Computed values

PbMgSSe (space group No. 160), +2.4% [0001] uniaxial strain by DFT-PBEsol → mean transverse strain -0.762 %
Ag2TlNbO4 (space group I-42m) by evGW@r2SCAN → computed smallest direct gap 3.930 eV
PdFe2B2 (space group No. 127) by DFT-PBEsol → shear modulus (Hill average) 93.10 GPa, Young's modulus (Hill average) 247.7 GPa, elastic constant C11 365.7 GPa, elastic constant C12 206.3 GPa, elastic constant C13 191.2 GPa, elastic constant C33 297.7 GPa
CuIr2Hf (space group No. 123) by DFT (r2SCAN) → density of states within about 0.2 eV of the Fermi level 0.818 states/eV per atom, mean Fermi velocity 3.118 10⁵ m/s, shear modulus (Hill average) 110.6 GPa, Young's modulus (Hill average) 288.8 GPa, elastic constant C11 361.4 GPa, elastic constant C12 175.4 GPa
C8H2Cl4O4 (space group No. 12), under 1.5 GPa pressure by BEEF-vdW → mean electron mass 2.51 m_e
Rh4Co4W (space group No. 8), +2% biaxial strain parallel to (100) by DFT (r2SCAN) → net moment 0.9 μB/atom
PtSn2HfSe8 (space group No. 10) by M08-SO → computed band gap 2.7 eV
C6H11NO5 (space group P1), at 1 GPa by MS2 → computed smallest direct gap 5.399 eV